| formula | symmetry | system | theory | electron affinity [eV] |
|---|---|---|---|---|
| (20-1) ScSe2 surface | C2/m | top layer Se, then ScSe, from the bulk band edges | HSE06 | 4.78 |
| (110) CuF6Sr2 surface | Cmce | top layer a half layer of F, then Sr, from the bulk band edges | HSE06 | 2.28 |
| (100) AlO4V surface | C2221 | top layer Al, then 2 O, from the bulk band edges | HSE06 | 4.23 |
| (101) Ca2ClFeO3 surface | P4/nmm | top layer O, then Fe, from the bulk band edges | HSE06 | 2.20 |
| β-BBO (B2BaO4) | - | (11-20) surface, top layer O, then O and 2 Ba, from the bulk band edges | r2SCAN | 0.29 |
| (100) In2PbS4 surface | Pnma | top layer Pb, then S, from the bulk band edges | HSE06 | 3.52 |
| CuAu-ordered Ga2AsP | P-4m2 | (001) surface, ending in half a plane of Ga over As, from the bulk band edges | r2SCAN | 3.28 |
| MgHgZn2S4 | I-42m | (110) surface, ending in MgHgS2 over Zn2S2, from the bulk band edges | r2SCAN | 4.13 |
| (10-10) Bi2CaMg2 surface | P-3m1 | top layer a half layer of Ca, then MgBi, from the bulk band edges | HSE06 | 2.13 |
| (011) C6H4CuN5 surface | P-1 | top layer a half layer of H, then H, from the bulk band edges | r2SCAN+rVV10 | 2.22 |
| NaMnGe2O6 | C2/c | (110) surface, ending in O over MnO, from the bulk band edges | r2SCAN+U | 4.95 |
| (100) GeNa3Te3 surface | P21/c | top layer Na, then Te, from the bulk band edges | HSE06 | 2.63 |